Computed values

* trigonal CaCsO4P (space group P31c): r²SCAN+rVV10 volume 19 Å³ per atom